Computed values

According to DFT (r2SCAN), CaLaCuGaO<sub>5</sub> (space group Cm) has a ∂E<sub>g</sub>/∂p of 2.8 meV/GPa, a calculated band gap volume deformation potential of -0.35 eV, a calculated a<sub>V</sub> (lowest direct gap) of -0.70 eV, a log-log slope of magnetic moment versus volume of 0.31 and a bulk modulus B of 128 GPa. At the hybrid DFT (HSE06) level, C7H5F2NO2 (space group P212121) shows a calculated electronic band gap of 4.86 eV.